Calculated properties

La4BiAsSe2 (P2/m) by r²SCAN+rVV10 => main component Vzz of the EFG tensor at Bi 3.41 ×10²¹ V/m², Bi quadrupolar asymmetry parameter ηQ 0.51, Bi quadrupolar coupling constant CQ (absolute value) 34.8 MHz, position of the highest-frequency peak in the bismuth NQR spectrum 5.68 MHz, main component Vzz of the EFG tensor at As 1.08 ×10²¹ V/m², As quadrupolar asymmetry parameter ηQ 0.02
Sr2EuP2O8 (R-3m) by DFT-r2SCAN => main component Vzz of the EFG tensor at Sr -4.45 ×10²¹ V/m², Sr quadrupolar asymmetry parameter ηQ 0.00, Sr quadrupolar coupling constant CQ (absolute value) 32.8 MHz, position of the highest-frequency peak in the strontium NQR spectrum 5.47 MHz, main component Vzz of the EFG tensor at Eu -22.9 ×10²¹ V/m², Eu quadrupolar asymmetry parameter ηQ 0.00
AlPt2CaSi (I-4m2) by DFT-r2SCAN => main component Vzz of the EFG tensor at Ca 2.83 ×10²¹ V/m², Ca quadrupolar asymmetry parameter ηQ 0.00, Ca quadrupolar coupling constant CQ (absolute value) 2.79 MHz, position of the highest-frequency peak in the calcium NQR spectrum 0.599 MHz, main component Vzz of the EFG tensor at Al -0.46 ×10²¹ V/m², Al quadrupolar asymmetry parameter ηQ 0.00
C18H17ClN2O2 (P-1) by r²SCAN+rVV10 => main component Vzz of the EFG tensor at Cl 34.4 ×10²¹ V/m², Cl quadrupolar asymmetry parameter ηQ 0.12, Cl quadrupolar coupling constant CQ (absolute value) 67.9 MHz, position of the highest-frequency peak in the chlorine NQR spectrum 34.0 MHz